Calculated properties

Compound & Case & Functional & Remark & Result \\
\hline
Rh_W in a-WSi2 & arithmetic mean over sites & RPBE on r²SCAN geometries & not checked against measurements; a learned potential made the glass; sites were chosen for an easy hop of the host's atom & binding energy to a neighbouring W vacancy (positive if they attract) 0.31 eV; barrier to hop into a neighbouring W vacancy 1.59 eV; activation energy of the vacancy hop relative to W's own (barrier difference less binding) -0.95 eV \\
Al_W in a-WSi2 & arithmetic mean over sites & r²SCAN & not checked against measurements; a learned potential made the glass; some hops differ from the host atom's; sites were chosen for an easy hop of the host's atom & binding energy to a neighbouring W vacancy (positive if they attract) 0.12 eV; activation energy of the vacancy hop relative to W's own (barrier difference less binding) -1.33 eV \\
Sn_W in a-W2N & arithmetic mean over sites & RPBE on r²SCAN geometries & not checked against measurements; a learned potential made the glass; sites were chosen for an easy hop of the host's atom & binding energy to a neighbouring W vacancy (positive if they attract) 0.57 eV \\
Al_W in a-W2N & arithmetic mean over sites & RPBE on r²SCAN geometries & not checked against measurements; a learned potential made the glass; some hops don't start from their lowest state; sites were chosen for an easy hop of the host's atom & binding energy to a neighbouring W vacancy (positive if they attract) 0.01 eV \\
Y_W in a-WN & arithmetic mean over sites & r²SCAN & not checked against measurements; a learned potential made the glass; sites were chosen for an easy hop of the host's atom & binding energy to a neighbouring W vacancy (positive if they attract) 0.21 eV \\
Rh_W in a-Ni55W45 & arithmetic mean over sites & r²SCAN & not checked against measurements; a learned potential made the glass; only 1 site gave a value; sites were chosen for an easy hop of the host's atom & binding energy to a neighbouring W vacancy (positive if they attract) 0.12 eV; barrier to hop into a neighbouring W vacancy 0.58 eV \\
Mo_W in a-W36Si14N50 & arithmetic mean over sites & RPBE on r²SCAN geometries & not checked against measurements; a learned potential made the glass; some hops don't start from their lowest state; sites were chosen for an easy hop of the host's atom & binding energy to a neighbouring W vacancy (positive if they attract) -0.14 eV; barrier to hop into a neighbouring W vacancy 1.13 eV; activation energy of the vacancy hop relative to W's own (barrier difference less binding) -0.10 eV \\
La on W's site in amorphous WN & mean over sites & RPBE on r²SCAN geometries & not checked against measurements; a learned potential made the glass; only 2 sites gave a value; sites were chosen for an easy hop of the host's atom & binding energy to a neighbouring W vacancy (positive if they attract) 0.14 eV \\
Ti_W in a-WN & arithmetic mean over sites & r²SCAN & not checked against measurements; a learned potential made the glass; some hops don't start from their lowest state; sites were chosen for an easy hop of the host's atom & binding energy to a neighbouring W vacancy (positive if they attract) -0.14 eV; barrier to hop into a neighbouring W vacancy 0.55 eV; activation energy of the vacancy hop relative to W's own (barrier difference less binding) -0.53 eV \\
Mo on W's site in amorphous WN & mean over sites & r²SCAN & not checked against measurements; a learned potential made the glass; sites were chosen for an easy hop of the host's atom & binding energy to a neighbouring W vacancy (positive if they attract) -0.17 eV; barrier to hop into a neighbouring W vacancy 1.08 eV; activation energy of the vacancy hop relative to W's own (barrier difference less binding) 0.04 eV \\